| compound | symmetry | method | result |
|---|---|---|---|
| titanium(IV) iodate | P$\bar{1}$, No. 2 | HSE06 hybrid DFT | calculated bandgap energy 3.79 eV |
| Ni$_{6}$SiSb | P4/mmm, No. 123 | r2SCAN meta-GGA | K$_{0}$ 209 GPa |
| YPd$_{2}$Zn$_{2}$ | P2$_{1}$/m, No. 11 | r2SCAN meta-GGA | interband contribution to ε$_{2}$ at 3 eV 9.8; interband contribution to ε$_{2}$ at 5 eV 6.4 |
| W$_{3}$Se$_{2}$S$_{4}$ | P$\bar{6}$m2, No. 187 | r2SCAN+rVV10 | hole effective mass in the ab plane 0.68 mₑ; hole mass parallel to the c-axis 1.6 mₑ |
| RbNa$_{4}$Cu$_{3}$F$_{12}$ | Im$\bar{3}$, No. 204 | r2SCAN meta-GGA | ΔE$_{f}$ -2.40 eV atom⁻¹ |
| C14H10O4N2 | P-1 | r2SCAN+rVV10 | electron effective mass for density of states calculations 3.0 mₑ; effective density of states at the conduction band edge at room temperature 1.3e+20 cm⁻³; energy separation to the next conduction band 1.47 eV; m$_{h}$ 17 mₑ; m$_{dh}$* 14 mₑ; valence band effective density of states N$_{v}$ at room temperature 1.3e+21 cm⁻³ |
| CeVSb3 | Pbcm | r2SCAN+rVV10 | mean Ce Bader volume 21.8 Å³; mean V Bader volume 12.6 Å³; mean Sb Bader volume 30.4 Å³ |
| WTeSe | P$\bar{6}$m2, No. 187 | r2SCAN+rVV10 | hole effective mass in the ab plane 0.55 mₑ; hole mass parallel to the c-axis 7.6 mₑ |